We ran r²SCAN+rVV10 on the reaction Si-O + HF → Si-F + H-O of one molecule with one Si-O bond in SiO2 glass of ordinary density modelled by the bond-switching method (for cleavage of one 1.64 Å bond selected for a low transition-state energy, where the attacked Si has 4 O neighbors and the departing O has 2 Si neighbors, with an Si–O–Si angle of 129°) (remark: barely checked against measurements; the glass is a bond-switching model; probably about 0.2 eV too low, to judge by coupled cluster on molecules; the highest of 2 saddles) and found that its energy of the activated complex relative to the free gas and the bare glass is 0.31 eV and its E_act with respect to the molecule's most favorable state next to the bond is 0.91 eV.
When scission of SiH2Cl* into SiHCl* and H* on the (011) face of IrSi terminated by Si (axes b < a < c) is calculated with r²SCAN+rVV10//rev-vdW-DF2 (remark: the same calculation in rev-vdW-DF2 missed its lab check), the forward activation barrier from the adsorbed reactant is 0.27 eV.
When a Ga atom (bonded to 4 O; 3.19 Å from the defect) at interstitial H (charge -1; as a hydroxyl; nearest metals Zn at 2.5 Å, Zn at 2.5 Å, Zn at 2.5 Å, Ga at 3.2 Å and Ga at 3.2 Å) in amorphous 1:2:1 indium-gallium-zinc oxide is calculated with r2SCAN meta-GGA (remark: not checked against measurements; a learned potential made the glass; metals trap two of the electrons, and in HSE06 such forms are almost never as stable as charge +1; includes a lasting rearrangement of the glass; without the cell's charged background, about 0.2 eV higher per unit of positive charge; with the core hole its sign may differ), the Ga 1s binding energy shift in the initial-state approximation, relative to the Ga mean in the pristine film is 0.23 eV and the initial-state ΔBE(Ga 1s) vs. the same atom without the defect is 0.06 eV.
We ran r²SCAN molecular dynamics on the C recoil in carbon (C) (space group Fd-3m, cubic) (4-fold coordinated by C, 184 atoms in the cell, 0 K, knock-on direction ≈3° from [-1-1-1] and 69° from an outward bond vector, C atom 4.6 Å ahead and 0.2 Å off that line, one run with recoil energy 32.6 eV) and found that its distance of the primary knock-on atom (PKA) from its initial position at 2.46 fs is 0.55 angstrom, its distance of the primary knock-on atom (PKA) from its initial position at 3.47 fs is 0.76 angstrom, its distance of the primary knock-on atom (PKA) from its initial position at 5.06 fs is 1.06 angstrom, its distance of the primary knock-on atom (PKA) from its initial position at 7.44 fs is 1.44 angstrom, its distance of the primary knock-on atom (PKA) from its initial position at 11.22 fs is 1.87 angstrom and its distance of the primary knock-on atom (PKA) from its initial position at 16.89 fs is 2.27 angstrom.
We ran PBEsol on r²SCAN+rVV10 geometries on a shorted parallel-plate capacitor made of (0001)-oriented WZ AlN and (111)-oriented, nitrogen-terminated HfN electrodes (single-domain film of 8 cation layers, sharp interfaces, rocksalt HfN electrodes strained to the film lattice) (remark: the same calculation in r2SCAN+rVV10 missed its lab check; includes any change in the interface's bonding) and found that its n-type SBH difference between polarization states (away from minus toward the electrode) is -1.57 eV.
We ran harmonic transition-state theory on r²SCAN+rVV10//rev-vdW-DF2 on the reaction TiBr4* + Si* → TiBr3* + SiBr* on Si-terminated C49-TiSi2(021) (axes a < c < b) (remark: the same calculation in rev-vdW-DF2 missed its lab check on barriers; the path may rise further; only an estimate, as no saddle converged) and found that its log10 of the forward rate constant in site⁻¹ s⁻¹ at 200 °C and unit coverages is 9.9, its log10 of the forward rate constant in site⁻¹ s⁻¹ at 300 °C and unit coverages is 10.3 and its log10 of the forward rate constant in site⁻¹ s⁻¹ at 400 °C and unit coverages is 10.5.
When N on Si's site next to interstitial F in diamond cubic Si (space group Fd-3m) (charge 0, atom: N with 3 Si at 1.82 to 1.84 Å and 1 F at 2.34 Å, part of the defect) is calculated with HSE06 ΔSCF on r²SCAN geometries (remark: such values missed their lab check; one k-point can split like atoms by about 0.3 eV), the N 1s XPS chemical shift vs. N on the Si site (q = -1) is 0.29 eV.
When the reaction H* + H* → H2(g) (recombinative desorption) at the two atoms of one dimer (Si-H and Si-H) on otherwise clean Si(001) 2×1 surface with one Sn atom in the nearest equivalent outermost-layer site not bonded to the site (2.36 nm² surface cell) is calculated with rev-vdW-DF2//r²SCAN+rVV10 (remark: not checked against measurements), the ΔE_rxn (separated products) is 1.77 eV, the ΔE_r to the adsorbed product state, prior to desorption is 1.70 eV and the desorption energy of the gaseous product is 0.07 eV.
When gaseous Mo(CO)4(PMe3) (name: tetracarbonyl(trimethylphosphine)molybdenum) is calculated with PBE0-D3(BJ)//ωB97X-D3(BJ) (remark: not checked against measurements), the ionization energy without geometry relaxation is 7.53 eV, the IE_ad is 7.26 eV, the vertical electron affinity EA_v is 1.21 eV, the adiabatic electron affinity is 1.42 eV and the anion VDE is 1.69 eV.
We ran r²SCAN+rVV10 on N2 adsorbed on a clean amorphous InGaZnO4 surface (associative (non-dissociative) adsorption at 0.86 nm⁻²) (remark: not checked against measurements; one small patch, and a learned potential made the glass) and found that its E_ad (negative values indicate attraction to the surface) is -0.38 eV.
We ran PBEsol on HSE06+D3(BJ) geometries on an O dangling bond (backed by one Hf) (charge -1; 2.0 Å into the amorphous HfO2 from the interface; nearest its centre are O at 0.0 Å, Hf at 1.9 Å and Hf at 2.1 Å) in a stack of amorphous HfO2/monolayer MoS2 stack (remark: atoms' shifts narrowly missed their lab check; one small model of the interface) and found that its defect-induced O 1s BE shift in the initial-state approximation (one atom, 2.9 Å from the defect center) is -0.18 eV, its defect-induced O 1s BE shift in the initial-state approximation (one atom, 3.0 Å from the defect center) is -0.14 eV, its initial-state O 1s core-electron binding energy shift (ΔCEBE) induced by the defect on one atom lying 3.4 Å from its centre, the lower in value of 2 classes at that radius is -0.23 eV, its change in O 1s binding energy on introducing the defect (initial-state model, single atom, higher in value of 2 kinds of site 3.4 Å from the defect centre) is -0.16 eV, its defect-induced Hf 4f BE shift in the initial-state approximation (one atom, 3.4 Å from the defect center) is -0.32 eV and its initial-state Hf 4f core-electron binding energy shift (ΔCEBE) induced by the defect on one atom lying 3.6 Å from its centre, the lower in value of 2 classes at that radius is -0.45 eV.
When antipolar orthorhombic (Pbca) ZrO2 with Co on 9.38% of the cation sites and compensating vacancies on 4.69% of the O sites (stress-free, one quasi-random Zr29Co3O61 cell) is calculated with r2SCAN meta-GGA (remark: not checked against measurements), the minimum pseudocubic lattice parameter is 5.060 angstrom, the second-longest pseudocubic lattice parameter is 5.115 angstrom and the longest edge of the pseudocubic cell is 5.214 angstrom.
We ran r2SCAN meta-GGA on monoclinic (P21/c) Hf0.5Zr0.5O2 with Be on 3.12% of the cation sites and compensating vacancies on 1.56% of the O sites (clamped to the polar phase's (001) plane at 0% biaxial strain, in its own lowest orientation, one quasi-random Zr16Hf15BeO63 cell) (remark: not checked against measurements) and found that its average clamped static dielectric constant is 18.6, its ε_⊥ at constant strain (long axis ∥ film normal, twofold axis in the film plane) is 15.7, its mean high-frequency relative permittivity is 4.65, its minimum principal value of the static relative permittivity tensor at fixed strain is 15.4, its intermediate principal component of the static permittivity tensor (clamped) is 20.1 and its highest principal static relative permittivity at constant strain is 20.3.
We ran HSE06-D3(BJ)//r²SCAN+rVV10 on the etch reaction ZnF2(s) + HCl(g) → ZnFCl(g) + HF(g) of ZnF2 in its bulk form (space group P42/mnm) (remark: only r2SCAN+rVV10 has a lab check's verdict) and found that its overall reaction energy, normalized per atom removed is 1.85 eV.
We ran B2GP-PLYP-D3(BJ)//ωB97X-D3(BJ) on the gas-phase dissociative electron attachment e⁻ + AlCl(NHtBu) → AlCl⁻ + NHtBu (remark: not checked against measurements) and found that its thermodynamic energy threshold E_thr at 0 K is 2.19 eV.
We ran r²SCAN+rVV10 on one H2 molecule in SiOₓ glass (x = 1.75, simulated as Si40O70) (in the ring of 8 Si and 7 O forming one cell's limiting constriction, whose centre lies 2.58 Å from the nearest atom of the undistorted network, shortest contact 2.63 Å for H···O) (remark: the glass is a bond-switching model) and found that its jump length across the barrier is 4.1 angstrom, its maximum displacement of any glass atom between the initial and final states of the hop is 0.0 angstrom, its energy barrier for that single jump from its higher-energy side at coarser settings is 0.21 eV and its single-jump E_a from the more stable side (coarser settings) is 0.21 eV.
When wurtzite GaN with Mg on 16.7% of the cation sites and Nb on 8.33% of the cation sites (stress-free, one quasi-random Ga36Mg8Nb4N48 cell) is calculated with DFT (PBEsol) (remark: not checked against measurements), the v_L along c at constant D is 7.41 km/s.
We ran r2SCAN meta-GGA on an O atom (neighbours Ga at 1.93 Å (which has 5 O), In at 2.13 Å (6 O), In at 2.16 Å (6 O), Zn at 2.31 Å (5 O)) in amorphous In-Ga-Zn oxide (In:Ga:Zn = 3:1:2) (defect-free, quenched sample 1) (remark: not checked against measurements; a learned potential made the glass) and found that its O 1s binding energy shift in the initial-state approximation, relative to the O mean in the pristine film is -0.04 eV.
We ran DD-RSH-CAM on tantalum at an interstitial site (Ta_i) in rutile titanium(IV) oxide (space group P42/mnm, tetragonal) (remark: a lower state may be missing; spin-orbit coupling matters here, and is left out; less sure for a partly filled d or f shell; the guest may have taken a host atom's site; this method missed its lab check) and found that its (+4/+3) CTL above the VBM is 3.69 eV and its (+4/+3) CTL below the CBM is 0.38 eV.
When the gas-phase dissociative electron attachment e⁻ + SiMe3I → SiMe3 + I⁻ is calculated with ωB97M-V//ωB97X-D3(BJ) (remark: not checked against measurements), the thermodynamic energy threshold E_thr at 0 K is 0.61 eV.
When F⁻ attack on SiF3-CH2SiH3 (a cluster representing SiC or SiCO) with Si–C cleavage in water (with 3 extra explicit water molecules and 1 M etchant, via an associative route) is calculated with PBE0-D3(BJ)/SMD//B3LYP-D4 (remark: this method missed its lab check; no saddle was found, so a constrained structure stands in for it; in ωB97M-V/SMD it lies below a neighboring minimum, so is no barrier from that side), the activation free energy from the separated reactants to the first transition state (Si–F bond formation) at 25 °C is 33.1 kJ mol⁻¹.
When a Ga atom (bonded to 4 O at 1.83 to 1.88 Å) in amorphous In-Ga oxide (In:Ga = 3:1) (defect-free, quenched sample 4) is calculated with r2SCAN meta-GGA (remark: such values missed their lab check; a learned potential made the glass), the ⁷¹Ga C_Q is 14.1 MHz and the asymmetry parameter η of the electric field gradient tensor is 0.58.
We ran harmonic transition-state theory on optB88-vdW//rev-vdW-DF2 on the reaction COOH* → CO2* + H* on Ni/Si-terminated NiSi(111) (remark: the same calculation in rev-vdW-DF2 missed its lab check on barriers) and found that its log10 of the forward rate constant in s⁻¹ at 200 °C is 7.2, its log10 of the forward rate constant in s⁻¹ at 300 °C is 8.2, its log10 of the forward rate constant in s⁻¹ at 400 °C is 8.9 and its 300 °C reverse rate constant per site at unit coverages, log10(k/s⁻¹) is 1.3.
We ran r²SCAN+rVV10 on a short-circuited SrRuO3/BaTiO3/SrRuO3 (001) capacitor with a tetragonal P4mm film and SrO-terminated electrodes (17 cation planes thick, ending in TiO2, cubic perovskite SrRuO3 strained to fit the film, abrupt single-domain model, with Zr in place of all the outermost cations at its top interface, polarized away from the top interface, at the interface that the polarization points away from) (remark: not checked against measurements) and found that its area-normalised count of contacts from film zirconium to electrode strontium is 25.4 per nm², its shortest Zr(film)–Sr(electrode) distance is 3.52 angstrom, its average Zr(film)–Sr(electrode) contact distance is 3.52 angstrom, its area-normalised count of contacts from film barium to electrode strontium is 6.4 per nm², its shortest Ba(film)–Sr(electrode) distance is 4.30 angstrom and its average Ba(film)–Sr(electrode) contact distance is 4.30 angstrom.
When one W atom on free-standing monolayer InSe with one Se vacancy in the upper face is calculated with RPBE on r²SCAN+rVV10 geometries (remark: the same calculation in r2SCAN+rVV10 missed its lab check), the E_ads at the most favorable site, referenced to the isolated atom, positive for binding is 4.91 eV and the energy of the most strongly bound site measured from the adatom state on the pristine sheet is -3.98 eV.
When gaseous MnO(OH)2 (name: dihydroxooxomanganese) is calculated with binary-encounter-Bethe (BEB) theory on Hartree-Fock orbitals with an ωB97M-V threshold (remark: not checked against measurements; its ionization threshold is unsure; Hartree-Fock's electronic state may differ from DFT's), the electron collisional ionisation rate coefficient in a Maxwellian plasma with kT_e = 2 eV is 5.9e-17 m³/s, the electron collisional ionisation rate coefficient in a Maxwellian plasma with kT_e = 3 eV is 6.6e-16 m³/s, the electron collisional ionisation rate coefficient in a Maxwellian plasma with kT_e = 5 eV is 5.6e-15 m³/s and the electron collisional ionisation rate coefficient in a Maxwellian plasma with kT_e = 10 eV is 3.7e-14 m³/s.
We ran PBEsol on HSE06 geometries on a nitrogen-for-oxygen substitution (NO) in monoclinic hafnium(IV) oxide (space group P21/c, monoclinic) (charge +2, spin 1/2, on the O site with 3 Hf at a mean 2.08 Å, about C1 symmetry, nucleus: N with 1 O at 1.39 Å and 2 Hf at 2.14 to 2.24 Å, part of the defect and with the most spin) and found that its isotropic hyperfine parameter A_iso of ¹⁴N is 22.2 MHz, its b(¹⁴N) in A∥ = a + 2b is 35.8 MHz, its ¹⁴N nuclear quadrupole coupling constant is -6.59 MHz and its Voronoi spin population of the atom is 0.703 electrons.
When Al on Ru's site in a stack of amorphous HfO2 between Ru(0001) electrodes (at interface 1 in the electrode's terminating plane, bound to 1 Hf + 9 Ru, defect density 10.5×10¹³ per cm²) is calculated with HSE06 hybrid DFT (remark: one site in one model; run without spin), the QTAIM atomic charge of Al is 1.43 e.
When gas-phase negative ion formation via e⁻ + RhHCl2 → RhHCl + Cl⁻ is calculated with PBE0-D3(BJ)//ωB97X-D3(BJ) (remark: not checked against measurements; a ground state's spin is unsure), the thermodynamic energy threshold E_thr at 0 K is -0.48 eV.
We ran r²SCAN+rVV10 on rutile TiO2 ((001) film clamped to the lattice of RhO2, space group P42/mnm) (remark: not checked against measurements) and found that its O character of the VBM is 1 and its titanium character of the conduction-band-edge states is 0.97.
We ran RPBE on the Σ7 (21-30)[0001] symmetric tilt grain boundary in hcp Ti (remark: not checked against measurements; a lower structure may exist; the work of separation may be too high; may not be converged; may depend on the cell's size; the boundary is a wide layer) and found that its separation energy is 3.18 J/m2.
We ran transition-state theory on ωB97M-V//PBE0-D3(BJ) with Lindemann falloff on the gas-phase reaction CH3CH2CH2N(CH3)CH3 → HN(CH3)2 + CH3CHCH2 (remark: this method missed its lab check on main-group rates) and found that its log10(k/s⁻¹) at 300 °C and 100 Pa N2 is -12.2.